Calculated properties

We ran scalar-relativistic r2SCAN on a neutral Si atom interacting with a neutral Tc atom in vacuum (spin-polarized (unrestricted), lowest state found) and found that its expectation value of S² (0.2 Å apart) is 3.75, its expectation value of S² (0.25 Å apart) is 3.75, its expectation value of S² (0.3 Å apart) is 3.75, its expectation value of S² (0.35 Å apart) is 3.75, its expectation value of S² (0.4 Å apart) is 0.75 and its expectation value of S² (0.45 Å apart) is 0.75. When the gas-phase silylation Pt(MeCp)(CH3)3 + SiH4 → Pt(SiH3)(CH3)3 + MeCpH (MeCpH: 1-methylcyclopentadiene) is calculated with PW6B95-D3(BJ)//ωB97X-D3(BJ) (remark: not checked against measurements; a species has a lower, rearranged form), the reaction enthalpy at 298 K is 76.8 kJ/mol. When RhTe [P63/mmc] ((11-20) top surface, current in that plane and perpendicular to [0001], single crystal with fully diffuse surfaces) is calculated with r2SCAN + a Boltzmann size-effect model (remark: not checked against measurements; its bulk resistivity comes from a calculation that missed its lab check), the thin-film resistivity at 295 K (5 nm thick) is 40.2 μΩ cm, the thin-film resistivity at 295 K (10 nm thick) is 33.8 μΩ cm and the thin-film resistivity at 295 K (20 nm thick) is 30.7 μΩ cm. We ran ωB97X-D3(BJ) on the product complex for the gas-phase abstraction reaction IrF6 + H → IrF5 + HF (S = 1) and found that its Ir-F distance (bond that the reaction breaks) is 2.14 Å, its Ir-F Mayer bond order (bond that the reaction breaks) is 0.32, its H-F distance (bond that the reaction forms) is 0.96 Å and its H-F Mayer bond order (bond that the reaction forms) is 0.87. When the MoSi2(110) surface step Si2H6(a) → SiH3SiH2(a) + H(a) (tetragonal phase, Mo/Si-terminated) is calculated with harmonic transition-state theory on RPBE//rev-vdW-DF2 (remark: an adsorbate has partly split; it probably has a faster way to split), the log10 of the forward rate constant in s⁻¹ (200 °C) is 4.8, the log10 of the forward rate constant in s⁻¹ (300 °C) is 6.3, the log10 of the forward rate constant in s⁻¹ (400 °C) is 7.3 and the log10 of the backward rate constant in s⁻¹ (300 °C, per site at unit coverages) is 3.9. We ran optB88-vdW//rev-vdW-DF2 on W(N(CH3)2)* → W* + N(CH3)2* on W(110) (remark: the same calculation in rev-vdW-DF2 missed its lab check) and found that its activation barrier from the adsorbed reactant is 0.58 eV. We ran rev-vdW-DF2 on the band of the rock of CH3 bonded to N (mixed with the N-C stretch of CH2 bonded to C and N; rock of CH3 bonded to C; the higher in wavenumber of 2 such; 2 modes per cell) at the reacting site after the step O-H* + Hf(NEtMe)4 → O-Hf(NEtMe)3* + HNEtMe on amorphous SiO2 surface with 4.1 OH groups per nm² (computational cell 1.5 nm² in area) (remark: such values missed their lab check in r2SCAN+rVV10; one small patch, and a learned potential made the glass; the product may have lower forms) and found that its harmonic wavenumber (intensity-weighted mean) is 1198 cm-1. We ran HSE on a substitutional C dopant paired with a substitutional S dopant in diamond cubic elemental silicon (charge +1, spin 1/2, about C3v symmetry, nucleus: Si with 4 Si at 2.35 to 2.37 Å, 3.37 Å from the atom with the most spin, mean of 3 alike) (remark: sensitive to the k-mesh) and found that its net spin on the atom (in its Voronoi cell) is 0.044 electrons, its net s spin on the atom (in its PAW sphere) is 0.004 electrons, its net p spin on the atom (in its PAW sphere) is 0.018 electrons and its net d spin on the atom (in its PAW sphere) is 0.001 electrons. When the sublimation 2 InBr3(s) → In2Br6(g) (layered structure, space group C2/m, 2 formula units per primitive cell) is calculated with PBE0-D4//rev-vdW-DF2 (remark: the same calculation in rev-vdW-DF2 missed its lab check on differences between like compounds; the volume may be wrong, to judge by measurements), the static sublimation energy (no vibrations) is 185.8 kJ/mol and the sublimation enthalpy at 298 K is 181.1 kJ/mol. We ran r2SCAN+rVV10 on the reaction Hf(NEtMe)4 → C12H31HfN4* + H* (by C-H scission; Hf(NEtMe)4 = tetrakis(ethylmethylamido)hafnium) at a full inhibitor layer of bis(dimethylamino)dimethylsilane (bound by SiMe2(NMe2)2 → SiC6H17N2* + ½ H2; 1.9 per nm²) on bare Ru(0001) surface (1.57 nm² of surface per supercell) (remark: the inhibitors move aside, over an unknown barrier) and found that its reacting C-H distance at the transition state is 1.57 Å, its reacting H-Ru distance at the transition state is 3.37 Å and its reacting C-Ru distance at the transition state is 2.31 Å. We ran transition-state theory on r2SCAN+rVV10 on the reaction IMe → C5H7N2* + H* (by C-H scission, on the surface's metal atoms; IMe = 1,3-dimethylimidazol-2-ylidene) on bare TiN(100) surface (lateral cell area 1.16 nm², under 10 Pa of gas) (remark: this method missed its lab check on sticking probabilities; assumes that the H is carried off) and found that its log10 of the net rate per site in s⁻¹, ignoring competing reactions (150 °C) is -3.4, its log10 of the net rate per site in s⁻¹, ignoring competing reactions (250 °C) is -0.4, its log10 of the net rate per site in s⁻¹, ignoring competing reactions (350 °C) is 0.2 and its log10 of the net rate per site in s⁻¹, ignoring competing reactions (450 °C) is 0.1. We ran rev-vdW-DF2 on the reaction (CH3)2NNH2* → N(CH3)2* + NH2* on Ir(111) precovered with 9.7 F per nm² (1.03 nm² cell) (remark: the barrier may be too low, as DFT didn't follow the whole path) and found that its N-N distance in the transition state (breaking bond) is 2.54 Å, its magnitude of the transition state's imaginary frequency (rigid slab) is 76 cm-1, its net Bader charge on the adsorbate in the transition state is 0.25 e and its zero-point correction to the forward barrier is -0.14 eV. We ran HSE on N substituting for O paired with N substituting for O in corundum (aluminum(III) oxide) (charge -1, spin 1/2, about C1 symmetry, nucleus: Al with 2 N at 1.84 to 1.99 Å and 4 O at 1.87 to 2.09 Å, 1.99 Å from the atom with the most spin) (remark: the isotropic part lacks core polarization) and found that its isotropic ²⁷Al hyperfine coupling a is -31.0 MHz and its axial ²⁷Al hyperfine coupling b (A∥ = a + 2b) is 2.41 MHz. We ran rev-vdW-DF2 on substitutional I at the Si site 1.4 Å below the Si-terminated (011) surface of MnP-type RhSi (unit cell with b < a < c) (remark: this method missed its lab check on pure metals; metastable, as the impurity lies over 1 eV lower away from the site; reference state: a whole plane shifted sideways, so it may depend on the slab's size) and found that its segregation energy (from the like site 4.2 Å deep, negative if this site is favored) is -0.13 eV. When an O atom (neighbours Ga at 1.86 Å (which has 4 O), Ga at 1.87 Å (5 O), Ga at 1.93 Å (5 O)) in amorphous form of Ga2O3 (defect-free, melt-quenched sample 4) is calculated with LAK ΔSCF on r2SCAN geometries (remark: not checked against measurements; a learned potential made the glass), the core-level O 1s binding-energy shift (relative to its element's mean in the defect-free film) is 0.11 eV. When (Ca, Ta) co-doped layered hexagonal GaN with 8.33% Ca and 4.17% Ta on the cation sites, layers held flat (zero external stress, random alloy modelled by one Ga42Ca4Ta2N48 SQS) is calculated with GGA-PBEsol (remark: not checked against measurements), the energy relative to the wurtzite phase is 351.9 meV per formula unit. When a single adsorbed Cu atom on Cu(111) surface-alloyed with Ti to 25% of the top layer is calculated with transition-state theory on PBEsol with r2SCAN+rVV10's prefactor (remark: not checked against measurements; the added element's arrangement is assumed; the prefactor is assumed, and may be tenfold off), the rate per path of exchange with a surface atom (25 °C) is 0.16 s⁻¹, the rate per path of exchange with a surface atom (100 °C) is 74 s⁻¹, the rate per path of exchange with a surface atom (250 °C) is 79000 s⁻¹ and the rate per path of exchange with a surface atom (400 °C) is 3.8e+06 s⁻¹. When a free-standing 0.75 nm thick (100) film of RuAl [Pm-3m] (5 atomic layers, both faces Al-terminated, with 5.6 O atoms/nm² adsorbed in an ordered layer on the top face, 300 K, current along [010]) is calculated with PBEsol on rescaled r2SCAN geometries (remark: not checked against measurements), the ballistic conductance per width (Fermi level shifted by -0.2 eV) is 5.55 G₀/nm, the ballistic conductance per width (Fermi level shifted by -0.1 eV) is 5.95 G₀/nm, the ballistic conductance per width (Fermi level shifted by +0.1 eV) is 4.57 G₀/nm and the ballistic conductance per width (Fermi level shifted by +0.2 eV) is 3.87 G₀/nm. When Cr on Hf's site in monoclinic HfO2 [P21/c] (charge +1, spin 1/2, about C1 symmetry, nucleus: Hf with 7 O at 2.05 to 2.28 Å, 3.32 Å from the atom with the most spin) is calculated with PBEsol on HSE06 geometries (remark: hardly checked against measurements for such a metal; the isotropic part lacks core polarization), the isotropic ¹⁷⁷Hf hyperfine coupling a is 16.0 MHz and the axial ¹⁷⁷Hf hyperfine coupling b (A∥ = a + 2b) is 1.06 MHz. We ran HSE on Cu substituting for Al in YAl3N4 [Cm, #8] (atomically ordered alloy, substitution at the 2a Wyckoff site, 4 neighbouring N atoms, average site–N distance 1.96 Å) (remark: less sure for a partly filled d or f shell; the host's gap may be too narrow; this method missed its lab check) and found that its transition level above valence band (+3/-1) is 0.80 eV, its transition level below conduction band (+3/-1) is 2.94 eV, its transition level above valence band (-1/-2) is 2.22 eV and its transition level below conduction band (-1/-2) is 1.52 eV. When heavily Ge-doped In2O3 (Ia-3) with 3.12% substitution on the In sublattice (9.5×10²⁰ cm⁻³) (charge-neutral periodic doping, site bonded to 6 oxygen atoms, cell fixed to the undoped r2SCAN lattice, dopant site symmetry -3, no spin-orbit interaction) is calculated with TASK on r2SCAN geometries (remark: the same calculation in HSE06 missed its lab check; another form is close in energy, and other methods may prefer it), the theoretical change in the band gap (undoped host with as many electrons in jellium) is -0.053 eV, the rise of the absorption edge (undoped host with as many electrons in jellium) is 1.084 eV, the optical effective mass (undoped host with as many electrons in jellium) is 0.395 m_e and the unscreened plasma energy (undoped host with as many electrons in jellium) is 1.83 eV. We ran r2SCAN-D4//ωB97X-D3(BJ) on the gas-phase complex formed between MoOF4 and cyclic NHSiH2NHSiH2 before they react to yield MoO(NHSiH2NHSiH2F)F3 (singlet; second reactant: a molecular model of a silazane ring of two Si; surface modeled: silicon nitride) (remark: not checked against measurements; a structure keeps a stray imaginary mode) and found that its enthalpy at 298 K relative to the separated reactants is -75.3 kJ/mol. When O substituting for As paired with H in an interstitial position in zinc blende aluminium arsenide (charge 0, Cs symmetry, local vibrational mode: the 10th highest of 10 found about its light atoms, in a phonon gap) is calculated with r²SCAN (remark: its lab check passed, but had no case like this; further local modes may be missing), the harmonic wavenumber is 234 cm-1 and the harmonic wavenumber (¹⁸O in place of ¹⁶O at the defect's O) is 233 cm-1. We ran r²SCAN on one H atom captured by the Si monovacancy in Ni2Si (dinickel silicide) [Pnma, #62] (hydrogen with 5 Ni in its first coordination shell) and found that its shortest H-Ni distance is 1.78 Å and its distance of H from the nearest ideal Si site (a vacated one) is 1.25 Å. We ran a mean-field microkinetic model on r2SCAN+rVV10//rev-vdW-DF2 (worse than guessing on published processes) on thermal atomic layer deposition of WSi2 from W(CH3)6 followed by Si3H8 on the Si-terminated (112) surface of tetragonal WSi2 (doses: 10 Pa for 2 s then 100 Pa for 10 s, with 5 s purges) (remark: this model missed its lab check; growth from the precursor alone may be false; the model has no sink for the precursor's carbon, so any that stays limits growth; saturation is unsure, as dense layers rebuild the surface; no growth of WSi2, with solid WC favoured; that may be false, as this functional puts deposition too far uphill; not yet steady) and found that its net Si growth per cycle (100 °C) is 0.00 atoms/nm² and its net W growth per cycle (100 °C) is 0.00 atoms/nm². We ran r²SCAN on an O atom (bonded to 3 Ga at 1.87 to 2.03 Å) in amorphous indium gallium zinc oxide with an atomic ratio of In:Ga:Zn = 1:4:1 (defect-free, melt-quenched sample 2) (remark: such values missed their lab check; a learned potential made the glass; the sign means little, as η is near 1) and found that its quadrupole coupling C_Q of ¹⁷O is -4.11 MHz and its field-gradient asymmetry η is 0.95. We ran r2SCAN+rVV10 on the reaction [C2H5O]* + HfCl4 → Cl* + [C2H5O]HfCl3 at a full inhibitor layer of ethanol (bound by EtOH → C2H5O* + ½ H2; 5.9 per nm²), less one molecule per cell, on bare Mo(110) (1.54 nm² cell) (remark: the reference layer relaxed to a lower form) and found that its reacting Hf-O distance at the transition state is 2.84 Å, its reacting Hf-Cl distance at the transition state is 2.46 Å, its reacting Cl-Mo distance at the transition state is 3.75 Å and its reacting O-Mo distance at the transition state is 2.35 Å. When SiMe2(NMe2)2 adsorbed on bare Ta(110) (adsorbed as the whole molecule, 0.81 per square nanometre) is calculated with rev-vdW-DF2 (remark: at best metastable, as a reacted form is lower in r2SCAN+rVV10), the shortest bond from adsorbate N to surface Ta is 2.40 Å. We ran LAK on r2SCAN geometries on an O atom (bonded to 2 Ga and 1 Zn; 3.01 Å from the defect) at interstitial H (charge -1; as H on metal; nearest metals Zn at 1.7 Å, Zn at 1.8 Å, Ga at 2.5 Å, Zn at 3.1 Å and Ga at 3.3 Å) in amorphous Ga-Zn oxide (Ga:Zn = 1:1) (remark: such values missed their lab check; a learned potential made the glass; usually not the lowest form at this charge) and found that its quadrupole coupling C_Q of ¹⁷O is 5.59 MHz. We ran LAK on r2SCAN geometries on an In atom (bonded to 5 O at 2.05 to 2.31 Å) in amorphous indium gallium zinc oxide with an atomic ratio of In:Ga:Zn = 4:1:1 (defect-free, melt-quenched sample 2) (remark: such values missed their lab check, which had only other elements; a learned potential made the glass) and found that its quadrupole coupling C_Q of ¹¹⁵In is -175 MHz. When the second intermediate in the aqueous cleavage of the Si-O bond of Si(OSiH3)2(OCH3)-OSiH3 (a cluster model of SiO2) by water (helped by H3PO4) (3 further explicit waters, etchant at 1 mol/L, associative path; at this point: adduct) is calculated with ωB97M-V/SMD//B3LYP-D4, the Si-O Wiberg bond order (bond to the leaving group) is 0.73, the intrinsic atomic orbital charge on the central Si is 1.88 e and the intrinsic atomic orbital charge on the leaving O is -1.00 e. We ran r²SCAN on Zn impurity at the coincidence interface of (111)-oriented Cu and (0001)-oriented Ru (substituted for Cu at a distance of 3.2 Å from the interface, solute areal density 1/(0.72 nm²), lattice-matched with 13:12 surface cells at a relative rotation of 16.1°, Ru lattice strained -2.7% and -2.7%) (remark: not checked against measurements; an idealized interface, with no sites tried inside the Ru) and found that its segregation energy from a substitutional site in bulk Cu (negative if bound) is -0.02 eV.